At the DFT-LDA level, the (001) surface plane of fcc Ni (10.6 Å film) (remark: doubtful) shows a net spin moment of 0.65 μB per atom.

At the DFT-LDA level, the (100) surface plane of Co2Sb [P4/nmm, No. 129] (3.7 Å film) shows a net spin moment of 0.83 μB per atom.

According to GGA-PBEsol, the (001) surface of CoCu2 [I4/mmm] (16.5 Å film) has a net spin moment of 0.55 μB per atom.

According to DFT-LDA, a sheet of Fe2AsI [P4mm] (1 layer) has a net spin moment of 1.36 μB per atom.

At the GGA-PBE level, a (0001) thin film of Co (about 8 Å thick, with Ir for the outermost Co) shows a net spin moment of 0.93 μB per atom.

According to GGA-PBEsol, GdY2N3 [P-3m1, No. 164] has a net spin moment of 1.17 μB per atom.

As measured, Ni3Fe (Pm-3m) has a saturation moment per atom of 1.22 μB (single crystal, 300 K, atomically ordered, volume magnetization). At the WC level, L12 Ni3Fe [Pm-3m, No. 221] shows a net spin moment of 1.22 μB per atom.

According to GGA-PBEsol, the (100) surface of Fe2Co [Fmmm] (4.2 Å film) has a net spin moment of 2.46 μB per atom.

According to GGA-PBEsol, TiNbO4 [I-4m2, No. 119] has a net spin moment of 0.10 μB per atom.

According to GGA-PBEsol, the (001) surface of FeTaO4 [P21/c] (10.2 Å film) (remark: not the ground state) has a net spin moment of 0.81 μB per atom.

According to GGA-PBEsol, a (100) film of PdNi5 (about 8 Å thick ({110} on the underlying cubic axes)) has a net spin moment of 0.64 μB per atom.

At the GGA-PBEsol level, the (11-20) surface of MnFePtNi [R3m] (4.0 Å film) (remark: not the ground state) shows a net spin moment of 1.91 μB per atom.

According to GGA-PBE, a sheet of CrNbS4 [Cm] (2 layers) has a net spin moment of 0.14 μB per atom.

At the GGA-PBEsol level, the (010) surface plane of CoFe [Cmmm, No. 65] (6.0 Å film) shows a net spin moment of 2.19 μB per atom.

According to GGA-PBE, the (11-20) surface plane of CrSi [P6_3/mmc, No. 194] (8.3 Å film) has a net spin moment of 1.01 μB per atom.

At the GGA-PBEsol level, the (100) surface plane of Fe3Co [Pmma, No. 51] (7.9 Å film) shows a net spin moment of 2.37 μB per atom.